Simulation summary

Task: estimate the transition-state theory on rev-vdW-DF2//r2SCAN+rVV10 result for the reaction [C4H9S]* + HfCl4 → Cl* + [C4H9S]HfCl3 at a full inhibitor layer of butanethiol (bound by BuSH + OH* → C4H9S* + H2O; 5.7 per nm²), less one molecule per cell, on wurtzite CoO(0001) with 5.7 bridging OH per nm² (a model of native cobalt oxide) (1.40 nm² slab cell, gas phase at 10 Pa) (remark: not checked against measurements; from a constrained structure, not a true saddle; the constraint may raise the top; the products lie above the transition state; this method nearly closes the oxide's gap; with estimated vibrations).
Answer: log10 of the rate constant from the adsorbed state in s⁻¹ at 250 °C 0.0

Q: What does PBEsol on r2SCAN geometries give for Sb solute atom at an W lattice site, coherent TB on (112), in cubic wolfram in Im-3m (remark: not checked against measurements)?
A: The ΔE_seg (site adjacent to the fault plane, nearest position, negative = segregation favored) is -0.303 eV and the E_seg at the most stable site near the fault, negative for binding is -0.445 eV.

Task: estimate the rev-vdW-DF2 result for Cd on Sn's site in free-standing monolayer 1T-SnSe2 (remark: a carrier spreads over the cell; such values missed their lab check).
Answer: double donor level (+2/+1) above Ev -0.15 eV, double donor level (+2/+1) below Ec 0.86 eV, defect level ε(+2/+1) with respect to the vacuum level -6.32 eV, donor level (+1/0) above Ev 0.45 eV, donor level (+1/0) below Ec 0.26 eV and defect level ε(+1/0) with respect to the vacuum level -5.72 eV

Task: estimate the r2SCAN + a Boltzmann size-effect model result for LuOs2Si2 in I4/mmm ((100) top surface, current in that plane and perpendicular to [010], single crystal with fully diffuse surfaces) (remark: not checked against measurements; its bulk resistivity comes from a calculation that missed its lab check).
Answer: resistivity at 295 K for a film thickness of 5 nm 24.9 micro-ohm cm, resistivity at 295 K for a film thickness of 10 nm 21.1 micro-ohm cm and resistivity at 295 K for a film thickness of 20 nm 19.1 micro-ohm cm

Task: estimate the one-shot HSE06 on r2SCAN+rVV10 orbitals and geometries result for a free-standing (010) film of 2 cation layers cut from polar orthorhombic (Pca21) ZrO2 (polar axis c, with 2 × (O replaced by 2 F) on each face per 27 Å² cell) (remark: not checked against measurements; the film left that phase as it relaxed, and what it became depends on the search).
Answer: excess energy normalised to surface area, averaged over both sides, taking the crystal and free HF and H2O at 0 K as zero -1.452 J/m2 and E_form referenced to monoclinic P21/c bulk and free molecular HF and H2O at 0 K -1152.9 meV per cation

Q: What does DFT (PBEsol) give for B2 LuHg (r2SCAN-optimized geometry)?
A: The average Fermi velocity is 6.44 ×10⁵ m/s.

Task: estimate the harmonic transition-state theory on RPBE//rev-vdW-DF2 result for the reaction CH3CH* → CH3* + CH* on Ru(10-11).
Answer: log₁₀ of the forward rate constant kf (s⁻¹) at 200 °C 2.4, log₁₀ of the forward rate constant kf (s⁻¹) at 300 °C 4.3, log₁₀ of the forward rate constant kf (s⁻¹) at 400 °C 5.6 and lg(k_rev/s⁻¹) at 300 °C, site-normalised, unit coverages -1.9

Task: estimate the rev-vdW-DF2 result for hexagonal V5P3 in P6_3/mcm (remark: not checked against measurements).
Answer: harmonic Gibbs free energy of formation at 200 °C from solid V and black phosphorus -0.767 eV atom⁻¹, harmonic Gibbs free energy of formation at 300 °C from solid V and black phosphorus -0.760 eV atom⁻¹ and harmonic Gibbs free energy of formation at 400 °C from solid V and black phosphorus -0.753 eV atom⁻¹

Q: What does r2SCAN+rVV10 give for the band of the Si-N stretch of N bonded to two C and Si (one mode per cell) at the reacting site after the step O-H* + SiMe2(NMe2)2 → O-SiMe2(NMe2)* + HNMe2 on hydroxylated α-Al2O3(0001), with 15.3 bridging OH per nm² (1.4 nm² cell) (remark: such values missed their lab check in r2SCAN+rVV10; the product may have lower forms)?
A: The vibrational frequency in the harmonic approximation is 618 cm-1.

Q: What does r2SCAN+rVV10//rev-vdW-DF2 give for the reaction Mo(C6H6)2* + O* → Mo(cyclo[CCHCHCHCHCH])(C6H6)* + OH* on Mo(110) precovered with 9.1 O per nm² (1.75 nm² surface supercell) (remark: the same calculation in rev-vdW-DF2 missed its lab check on clean surfaces' barriers; the barrier may be far too high, as the path may not begin at the reactant's lowest pose)?
A: The activation barrier with respect to the separately adsorbed reactants is 2.11 eV.

Task: estimate the scalar-relativistic r2SCAN result for an isolated neutral Cu–Cd atom pair (lowest-energy state found, separate α and β spatial orbitals).
Answer: expectation value of the S² operator with the atoms 0.3 Å apart 0.75, expectation value of the S² operator with the atoms 0.35 Å apart 0.76, expectation value of the S² operator with the atoms 0.4 Å apart 0.76, expectation value of the S² operator with the atoms 0.45 Å apart 0.79, expectation value of the S² operator with the atoms 0.5 Å apart 3.76 and expectation value of the S² operator with the atoms 0.6 Å apart 0.76

Task: estimate the ωB97M-V//ωB97X-D3(BJ) result for the gas-phase dissociation VO(OiPr)3 → V(OiPr)3 + O (remark: not checked against measurements).
Answer: D_0 5.83 eV

Task: estimate the RPBE//rev-vdW-DF2 result for the reaction AlH2(iPr-amd)* → AlH2* + iPr-amd* on Cu(111) (iPr-amd: N,N'-diisopropylacetamidinate) (remark: only an estimate, as no saddle converged).
Answer: activation barrier relative to the adsorbed reactant 2.95 eV and transition-state energy referenced to the vapour-phase reactant 2.46 eV

Q: What does hybrid DFT (HSE06) give for interstitial H next to interstitial H in monoclinic HfO2 in P21/c (charge +1, spin 1/2, about C1 symmetry, nucleus: Hf with 7 O at 2.05 to 2.26 Å, 5.64 Å from the atom with the most spin) (remark: hardly checked against measurements for such a metal; this charge is never the stable one; the orbital term is left out, and may be large; the isotropic part lacks core polarization)?
A: The hafnium-177 hyperfine interaction tensor eigenvalue closest to zero is 14.7 MHz, the hafnium-177 hyperfine interaction tensor eigenvalue with the middle absolute value is 15.7 MHz and the largest-magnitude principal value of the ¹⁷⁷Hf hyperfine tensor is 16.1 MHz.

Q: What does r2SCAN+rVV10//rev-vdW-DF2 give for the surface step CHCHCHCHCCHC* + O* → CCHCHCHCCHC* + OH* on the (111) face of nickel (remark: not checked against measurements)?
A: The ΔEr (each adsorbed species calculated separately) is -0.05 eV.

Q: What does ωB97M-V on a saddle from the learned potential OrbMol-v2 give for the bimolecular oxidative-addition reaction between IrCl3(g) and H2(g) producing IrH2Cl3(g) (remark: not checked against measurements; DFT didn't confirm this saddle; strong spin-orbit coupling is left out)?
A: The electronic energy of the transition state for step 1 of 2 on the singlet pathway relative to the separated reactants is 9.5 kJ mol⁻¹.

Q: What does rev-vdW-DF2 on r2SCAN+rVV10 geometries give for one triplet O2 molecule in low-density amorphous form of SiO2 (lowest-energy site in one cell, centered 3.03 Å from the nearest atom of the pristine glass, shortest O–O contact 3.07 Å) (remark: not checked against measurements; the glass is a bond-switching model; the search can miss sites where the gas takes an electron or reacts)?
A: The energy of solution from the gas phase (negative if energetically favourable) is -0.21 eV.

Task: estimate the r2SCAN+rVV10 result for the reaction Sr(CH3)2* → Sr vacancy + Sr(CH3)2(g) at a top Sr atom (originally bonded to 7 F) on (111) SrF2 surface (surface unit cell of 1.29 nm²) (remark: not checked against measurements).
Answer: energy required for desorption of the etch product 6.02 eV

Q: What does rev-vdW-DF2 give for the surface reaction CHF3_ads → CF3_ads + H_ads on single-crystal Rh(111) (remark: this method missed its lab check)?
A: The activation barrier relative to the adsorbed reactant is 0.92 eV and the transition-state energy referenced to the vapour-phase reactant is 0.73 eV.

Q: What does DFT (r2SCAN) give for interstitial hydrogen in low-density amorphous InGaZnO4 (5.53 g/cm³) (charge -1, hydroxyl configuration, O coordinated to Ga at 1.84 Å and Zn at 1.97 Å, second-nearest O to H at 1.92 Å) (remark: a learned potential made the glass; this method's wavenumbers just missed their lab check)?
A: The harmonic O-H stretching frequency is 3573 cm-1, the O–H bond length is 0.974 Å and the H Bader charge is 0.62 e.

Task: estimate the optB88-vdW//rev-vdW-DF2 result for an adlayer of CH2CHCHCH2 on Ir(111) (1.03 nm² cell) (remark: a forced packing, past saturation).
Answer: adsorption energy per adsorbate averaged over the adlayer, 4.8 per square nanometre, negative if bound -0.60 eV

Q: What does DFT (r2SCAN) give for a Zn atom (bonded to 4 O; 3.19 Å from the defect) at interstitial H (charge -1; as a hydroxyl; nearest metals Zn at 2.5 Å, Zn at 2.5 Å, Zn at 2.7 Å, In at 2.9 Å and Zn at 3.1 Å) in amorphous In-Zn-O with In:Zn = 1:2 (remark: not checked against measurements; a learned potential made the glass; it may ionize in a larger cell; metals trap two of the electrons, and in HSE06 such forms are almost never as stable as charge +1; includes a lasting rearrangement of the glass; without the cell's charged background, about 0.2 eV higher per unit of positive charge; with the core hole its sign may differ)?
A: The initial-state contribution to the Zn 1s binding energy shift from the average over Zn atoms in the defect-free film is 0.01 eV and the defect-induced initial-state shift in the Zn 1s binding energy of the same atom is -0.11 eV.

Q: What does r2SCAN+rVV10 give for the reaction Si-O + H2 → Si-H + H-O of one molecule with one Si-O bond in amorphous Si2N2O (mean over 3 typical bonds) (remark: barely checked against measurements; a learned potential made the glass; probably about 0.2 eV too low, to judge by coupled cluster on molecules; at some sites the attacked bond doesn't fully break)?
A: The ΔE‡ (relative to the separated gas molecule and glass) is 2.96 eV and the reaction barrier measured from the molecule's most stable state beside the bond is 2.79 eV.

Task: estimate the r2SCAN+rVV10//rev-vdW-DF2 result for the reaction Ni(acac)2* → Ni(CH3C(O)CC(CH3)O)(acac)* + H* on Al/Ni-terminated NiAl(110) precovered with 7.3 CH3 per nm² (1.64 nm² cell, acac: acetylacetonate) (remark: the same calculation in rev-vdW-DF2 missed its lab check on clean surfaces' barriers).
Answer: activation barrier relative to the adsorbed reactant 2.11 eV and transition-state energy referenced to the vapour-phase reactant 1.00 eV